Computed values

DFT-r2SCAN run on ScRuSi2 (Pnma) finished: plasma frequency = 2.68 eV, rms Fermi velocity = 2.88 ×10⁵ m/s, resistivity times mean free path = 21.5 ×10⁻¹⁶ Ω m², lowest plasma frequency = 1.97 eV, highest plasma frequency = 3.61 eV, resistivity times mean free path along best axis = 12.9 ×10⁻¹⁶ Ω m²
DFT-r2SCAN run on NpY₂La₃N₆ (C2/m, no. 12) finished: plasma frequency = 2.80 eV, rms Fermi velocity = 5.09 ×10⁵ m/s, resistivity times mean free path = 32.6 ×10⁻¹⁶ Ω m², lowest plasma frequency = 2.59 eV, highest plasma frequency = 2.98 eV, resistivity times mean free path along best axis = 29.1 ×10⁻¹⁶ Ω m²
DFT-r2SCAN run on Na₅TeO₆ (C2/m, no. 12) finished: plasma frequency = 0.45 eV, rms Fermi velocity = 0.44 ×10⁵ m/s, resistivity times mean free path = 113 ×10⁻¹⁶ Ω m², lowest plasma frequency = 0.32 eV, highest plasma frequency = 0.58 eV, resistivity times mean free path along best axis = 71.2 ×10⁻¹⁶ Ω m²
r2SCAN+rVV10 run on Au₂Sr₃Sb₂ (C2/m, no. 12) finished: plasma frequency = 3.12 eV, rms Fermi velocity = 5.01 ×10⁵ m/s, resistivity times mean free path = 29.8 ×10⁻¹⁶ Ω m², lowest plasma frequency = 1.48 eV, highest plasma frequency = 4.06 eV, resistivity times mean free path along best axis = 18.0 ×10⁻¹⁶ Ω m²
DFT-r2SCAN run on BiSnTi₆ (Pm3̄, no. 200) finished: plasma frequency = 2.64 eV, rms Fermi velocity = 2.16 ×10⁵ m/s, resistivity times mean free path = 17.9 ×10⁻¹⁶ Ω m², spin polarisation of current = 25 %
DFT-r2SCAN run on Y₂CaSi₆ (P6/mmm, no. 191) finished: plasma frequency = 5.95 eV, rms Fermi velocity = 7.24 ×10⁵ m/s, resistivity times mean free path = 10.5 ×10⁻¹⁶ Ω m², lowest plasma frequency = 4.23 eV, highest plasma frequency = 6.65 eV, resistivity times mean free path along best axis = 8.59 ×10⁻¹⁶ Ω m²
DFT-r2SCAN run on FeCo4Pt5 (Pmmm) finished: plasma frequency = 6.25 eV, rms Fermi velocity = 5.68 ×10⁵ m/s, resistivity times mean free path = 9.32 ×10⁻¹⁶ Ω m², lowest plasma frequency = 5.86 eV, highest plasma frequency = 6.82 eV, resistivity times mean free path along best axis = 7.03 ×10⁻¹⁶ Ω m²
DFT-r2SCAN run on Au₂AgCa (Pmmn, no. 59) finished: plasma frequency = 5.58 eV, rms Fermi velocity = 9.01 ×10⁵ m/s, resistivity times mean free path = 14.9 ×10⁻¹⁶ Ω m², lowest plasma frequency = 5.21 eV, highest plasma frequency = 6.05 eV, resistivity times mean free path along best axis = 13.2 ×10⁻¹⁶ Ω m²
DFT-r2SCAN run on Ir₂Mg₂La (I4/mmm, no. 139) finished: plasma frequency = 3.93 eV, rms Fermi velocity = 5.59 ×10⁵ m/s, resistivity times mean free path = 18.8 ×10⁻¹⁶ Ω m², lowest plasma frequency = 2.77 eV, highest plasma frequency = 5.56 eV, resistivity times mean free path along best axis = 9.31 ×10⁻¹⁶ Ω m²
DFT-r2SCAN run on NbTi (Pmma, no. 51) finished: plasma frequency = 3.80 eV, rms Fermi velocity = 2.62 ×10⁵ m/s, resistivity times mean free path = 9.80 ×10⁻¹⁶ Ω m², lowest plasma frequency = 2.20 eV, highest plasma frequency = 4.39 eV, resistivity times mean free path along best axis = 7.26 ×10⁻¹⁶ Ω m²
DFT-r2SCAN run on ZrCrZn11 (C2/m) finished: plasma frequency = 3.16 eV, rms Fermi velocity = 4.73 ×10⁵ m/s, resistivity times mean free path = 25.8 ×10⁻¹⁶ Ω m², lowest plasma frequency = 2.71 eV, highest plasma frequency = 3.62 eV, resistivity times mean free path along best axis = 20.5 ×10⁻¹⁶ Ω m²
DFT-r2SCAN run on Ca2Pd3ZnGa4 (P-4m2) finished: plasma frequency = 5.46 eV, rms Fermi velocity = 6.79 ×10⁵ m/s, resistivity times mean free path = 11.9 ×10⁻¹⁶ Ω m², lowest plasma frequency = 4.31 eV, highest plasma frequency = 5.94 eV, resistivity times mean free path along best axis = 9.79 ×10⁻¹⁶ Ω m²